DFT results

With rev-vdW-DF2, we obtain for the Si-terminated RhSi(011) surface (MnP type, axes b < a < c) with adsorbed P atoms (1.58 nm² cell) a work function for an areal density of 10.1 adsorbates per nm² of 5.08 eV, a q_Bader per adsorbate (average, 10.1 nm⁻²) of -0.18 e, a work function for an areal density of 12.6 adsorbates per nm² of 5.14 eV, a q_Bader per adsorbate (average, 12.6 nm⁻²) of -0.14 e, a work function for an areal density of 13.9 adsorbates per nm² of 5.04 eV and a q_Bader per adsorbate (average, 13.9 nm⁻²) of -0.13 e.
Calculations on Cr on free-standing graphene with an N_4 divacancy (N substituting rim carbons) (where it lands, in a periodic sheet of 70 atoms) with r2SCAN+rVV10 yield a WF, atom side of 4.12 eV.
Calculations on an isolated 0.48 nm thick (0001) slab of MoP (No. 187) (3 atomic layers, both faces Mo-terminated) with r²SCAN (remark: this method missed its lab check on elements' work functions) yield a work function of 4.40 eV.
Calculations on the CH adlayer on the Sc/Si-terminated ScSi(010) surface (c < a < b) (1.16 nm² cell) with rev-vdW-DF2 (remark: the program warned about an electronic state) yield a work function for an areal density of 6.9 adsorbates per nm² of 3.56 eV, a q_Bader per adsorbate (average, 6.9 nm⁻²) of -1.74 e, a work function for an areal density of 7.7 adsorbates per nm² of 3.51 eV, a q_Bader per adsorbate (average, 7.7 nm⁻²) of -1.77 e, a work function for an areal density of 8.6 adsorbates per nm² of 3.50 eV and a q_Bader per adsorbate (average, 8.6 nm⁻²) of -1.77 e.
With rev-vdW-DF2, we obtain for a layer of adsorbed Cl atoms on Si/Ti-terminated C54 TiSi2(131) (lattice parameters a < b < c) (1.11 nm² cell) (remark: the surface itself rearranges) a work function for an areal density of 6.3 adsorbates per nm² of 5.58 eV, a q_Bader per adsorbate (average, 6.3 nm⁻²) of -0.62 e, a work function for an areal density of 7.2 adsorbates per nm² of 5.67 eV, a q_Bader per adsorbate (average, 7.2 nm⁻²) of -0.62 e, a work function for an areal density of 10.9 adsorbates per nm² of 5.76 eV and a q_Bader per adsorbate (average, 10.9 nm⁻²) of -0.61 e.
With rev-vdW-DF2, we obtain for the TiSi(210) slab (bulk axes b < c < a) with a layer of F adatoms on its Si-terminated surface (0.97 nm² cell) (remark: the surface itself rearranges) a work function for an areal density of 16.4 adsorbates per nm² of 5.50 eV and a q_Bader per adsorbate (average, 16.4 nm⁻²) of -0.83 e.
Calculations on an isolated 1.1 nm thick (100) slab of CoSi (No. 198) (20 atomic layers, both faces Co/Si-terminated and cut 0.87 Å above the next Co/Si layer, with 5.2 F atoms/nm² adsorbed in an ordered layer on the top face) with PBEsol on rescaled r2SCAN geometries (remark: this method missed its lab check on elements' work functions) yield a mean work function φ (upper and lower surfaces) of 5.33 eV.
With rev-vdW-DF2, we obtain for an adlayer of CH3C on the Si termination of NiSi2(111) (1.15 nm² cell) (remark: lies above a mixture of thinner and denser layers in rev-vdW-DF2) a work function for an areal density of 1.7 adsorbates per nm² of 4.44 eV, a q_Bader per adsorbate (average, 1.7 nm⁻²) of -1.38 e, a work function for an areal density of 2.6 adsorbates per nm² of 4.30 eV and a q_Bader per adsorbate (average, 2.6 nm⁻²) of -1.39 e.
Calculations on O adsorbed on clean Al(110), coverage 1.1 nm⁻² (0.90 nm² cell) with r2SCAN+rVV10 (remark: this method missed its lab check on level shifts) yield a work function of 4.12 eV and a change in work function from the unmodified surface of -0.06 eV.
Calculations on O adsorbed on clean Pt(111), coverage 1.2 nm⁻² (0.80 nm² cell) with rev-vdW-DF2//r2SCAN+rVV10 (remark: r2SCAN+rVV10 missed its lab check on level shifts; r2SCAN+rVV10's magnetism here may be an artefact) yield a work function of 5.97 eV and a change in work function from the unmodified surface of 0.04 eV.
Calculations on an adlayer of atomic Al on Rh(211) (1.07 nm² cell) with rev-vdW-DF2 yield a work function for an areal density of 0.9 adsorbates per nm² of 5.03 eV, a q_Bader per adsorbate (average, 0.9 nm⁻²) of 1.36 e, a work function for an areal density of 3.7 adsorbates per nm² of 4.79 eV, a q_Bader per adsorbate (average, 3.7 nm⁻²) of 1.36 e, a work function for an areal density of 5.6 adsorbates per nm² of 4.76 eV and a q_Bader per adsorbate (average, 5.6 nm⁻²) of 1.33 e.
Calculations on an isolated 0.76 nm thick (10-10) slab of WC (No. 187) (6 atomic layers, unlike faces with the top one C-terminated) with PBEsol on rescaled r2SCAN geometries (remark: this method missed its lab check on elements' work functions) yield a mean work function φ (upper and lower surfaces) of 5.38 eV.
With r2SCAN+rVV10, we obtain for pseudomorphic V on Zn(0001) (2 monolayers) a work function of 5.28 eV, a d_min between first-ML atoms and substrate Zn of 2.70 angstrom, an average Bader charge of the first-layer atoms of 0.23 e, a magnitude of the Hirshfeld spin moment per top-layer atom of 0.00 μB and a d-band center (ε_d) of the topmost layer relative to E_F of 0.74 eV.
With r2SCAN+rVV10, we obtain for a full inhibitor layer of 2,2,6,6-tetramethyl-3,5-heptanedione (enol) (bound by Hthd → C11H19O2* + ½ H2) on bare (0001) face of ruthenium (1.57 nm² cell, 1.9 molecules per nm²) a work function of 3.29 eV.
With rev-vdW-DF2, we obtain for Al-terminated θ-CuAl2(001) with an adlayer of C atoms (1.46 nm² cell) (remark: the surface itself rearranges; lies above a mixture of thinner and denser layers in rev-vdW-DF2) a work function for an areal density of 5.5 adsorbates per nm² of 4.09 eV and a q_Bader per adsorbate (average, 5.5 nm⁻²) of -2.67 e.
With r2SCAN+rVV10, we obtain for epitaxial Ir strained to the in-plane lattice of Cu(111) (1 monolayer) a work function of 5.84 eV, a d_min between first-ML atoms and substrate Cu of 2.64 angstrom, an average Bader charge of the first-layer atoms of -0.17 e, a magnitude of the Hirshfeld spin moment per top-layer atom of 0.00 μB and a d-band center (ε_d) of the topmost layer relative to E_F of -2.49 eV.